DFT results

cubic Pd₃Sn (space group Fm-3m), on the lattice of Ni3Sn by PBEsol -> mean distance to the closest neighbouring atom 2.532 Å, avg. NN distance at the Pd site (8 neighbors) 2.532 Å
Rb2AgYF6 (space group Fm-3m) by DD-r2SCANH -> calculated direct band gap 7.918 eV, median ħω of optical transitions 19.32 eV
rhombohedral PbSn₄S₅ (space group R-3m) by TM -> heat of formation -0.51 eV per atom
orthorhombic Ir₃Ni₃Cd₂ (space group Pmmm) by MACE-MPA-0 (machine-learned potential) (remark: without LO-TO splitting) -> top zone-centre optical mode 205 cm^-1